DFT results

- (101) surface of α-cristobalite SiO2 with a single-silanol density of 4.9 nm⁻², surface O atom (bonded to H and Si, and to Ga of the adsorbate; 0.1 Å below the adsorbate-free surface's top heavy atom) beside the adsorbed product of the step O-GaMe2* + H2O → O-GaMe(OH)* + CH4 (earlier: GaMe3 binds at O-H and loses Me as CH4), coverage 0.61 per nm²: HSE06 ΔSCF on r²SCAN+rVV10 geometries (remark: its lab check passed, but had no case like this; the product may have lower forms) core-level O 1s binding energy (from the vacuum level of the adsorbate-free surface, calibrated to one measured line) 539.56 eV, core-level O 1s binding-energy shift (relative to the substrate's own line) 1.61 eV
- bare monoclinic ZrO2(-111), surface O atom (bonded to H and 2 Zr; 0.1 Å above the adsorbate-free surface's top heavy atom) beside reacted acetylacetone (enol) (split into C5H7O2 (on Zr) and H (on O)), coverage 0.75 per nm²: r²SCAN ΔSCF on r²SCAN+rVV10 geometries (remark: its lab check passed, but had no case like this; other products may be lower) core-level O 1s binding energy (from the vacuum level of the adsorbate-free surface, calibrated to one measured line) 536.64 eV, core-level O 1s binding-energy shift (relative to the substrate's own line) 1.49 eV, initial-state part of the O 1s shift (relative to the substrate's own line) 0.35 eV, final-state (screening) part of the O 1s shift (relative to the substrate's own line) 1.14 eV
- HfO2(-111) (monoclinic, hydroxylated, 2.3 terminal OH nm⁻² + 2.3 bridging OH nm⁻²), O atom (bonded to C, and to Hf of the surface; one of 2 alike) of intact adsorbed CO2, coverage 0.76 per nm²: HSE06 ΔSCF on r²SCAN+rVV10 geometries (remark: its lab check passed, but had no case like this; at best metastable, as a reacted form is lower) core-level O 1s binding energy (from the vacuum level of the adsorbate-free surface, calibrated to one measured line) 537.00 eV, core-level O 1s binding-energy shift (relative to the substrate's own line) 1.80 eV
- amorphous InGaZnO4 with 6.9 OH groups/nm², O atom (in C6H17N2OZr; bonded to H and Zr, and to Zn of the surface; accepting an H bond from O, donating an H bond to O) of the adsorbed product of the step O-Zr(NEtMe)3* + H2O → O-Zr(NEtMe)2(OH)* + HNEtMe (earlier: Zr(NEtMe)4 binds at O-H and loses NEtMe as HNEtMe), coverage 0.86 per nm²: PBEsol ΔSCF on r²SCAN+rVV10 geometries (remark: its lab check passed, but had no case like this; one small patch, and a learned potential made the glass; the surface is metastable, as it has a lower form; the product may have lower forms) core-level O 1s binding energy (from the vacuum level of the adsorbate-free surface, calibrated to one measured line) 535.84 eV, core-level O 1s binding-energy shift (relative to the substrate's own line) 1.19 eV
- Mo(110) surface with a 1/2 ML (2×1) oxygen overlayer in threefold sites, O atom (bonded to S, and to Mo of the surface) of intact adsorbed MeSO3H, coverage 0.89 per nm²: PBEsol ΔSCF on r²SCAN+rVV10 geometries (remark: its lab check passed, but had no case like this; at best metastable, as a reacted form is lower) core-level O 1s binding energy (from the Fermi level, calibrated to one measured line) 532.27 eV
- OH/H-terminated Si(100)-(2×1) (one of each per dimer, all OH on the same side of the dimer row), surface O atom (bonded to Si, and to Mo of the adsorbate; level with the adsorbate-free surface's top heavy atom) beside the adsorbed product of the step O-H* + MoO2Cl2 → O-MoO2Cl* + HCl, coverage 0.85 per nm²: r²SCAN ΔSCF on r²SCAN+rVV10 geometries (remark: its lab check passed, but had no case like this; the product may have lower forms) core-level O 1s binding energy (from the vacuum level of the adsorbate-free surface, calibrated to one measured line) 536.13 eV
- N-incorporated SiO2 on 4H-SiC(11-20), mean line of the regular O atoms inside the amorphous SiO2 in a stack: HSE06 ΔSCF (remark: one small model of the interface) core-level O 1s binding energy (from the valence band maximum of 4H-SiC, calibrated to one measured line) 531.08 eV
- hydroxylated alpha-phase Al2O3 (0001) with 15.3 × 10¹⁴ bridging OH groups per cm², surface O atom (bonded to H and 2 Al, and to Zr of the adsorbate; level with the adsorbate-free surface's top heavy atom) beside the adsorbed product of the step O-H* + O-ZrCl3* → (O)2ZrCl2* + HCl (earlier: ZrCl4 binds at O-H and loses Cl as HCl), coverage 0.73 per nm²: r²SCAN ΔSCF on r²SCAN+rVV10 geometries (remark: its lab check passed, but had no case like this; the product may have lower forms) core-level O 1s binding energy (from the vacuum level of the adsorbate-free surface, calibrated to one measured line) 535.76 eV, core-level O 1s binding-energy shift (relative to the substrate's own line) 1.52 eV, initial-state part of the O 1s shift (relative to the substrate's own line) 0.86 eV, final-state (screening) part of the O 1s shift (relative to the substrate's own line) 0.66 eV
- TiN(111), with a full layer of O in the places of the next N, and H on one O in three, surface O atom (bonded to 3 Ti, and to Hf of the adsorbate; 0.2 Å above the adsorbate-free surface's top heavy atom) beside intact adsorbed HfBr4, coverage 1.08 per nm²: RPBE ΔSCF on r²SCAN+rVV10 geometries (remark: its lab check passed, but had no case like this; an idealized termination) core-level O 1s binding energy (from the Fermi level, calibrated to one measured line) 531.22 eV
- hydroxyl-terminated MgO(111) with 13.1 bridging OH groups per square nanometer, surface O atom (bonded to H and 3 Mg, and to Mg of the adsorbate; donating an H bond to O; 0.3 Å above the adsorbate-free surface's top heavy atom) beside the adsorbed product of the step O-H* + O-Mg(C5H5)* → (O)2Mg* + CpH (earlier: MgCp2 binds at O-H and loses Cp as CpH), coverage 1.09 per nm²: PBEsol ΔSCF on r²SCAN+rVV10 geometries (remark: its lab check passed, but had no case like this; the product may have lower forms) core-level O 1s binding energy (from the vacuum level of the adsorbate-free surface, calibrated to one measured line) 534.84 eV, core-level O 1s binding-energy shift (relative to the substrate's own line) 2.48 eV
- HfO2/SiO2 on Si(001) (model 2), mean line of the regular O atoms inside the amorphous HfO2 in a stack: PBEsol ΔSCF on HSE06 geometries (remark: one small model of the interface; includes this model's interface dipole) core-level O 1s binding energy (from the valence band maximum of Si, calibrated to one measured line) 531.03 eV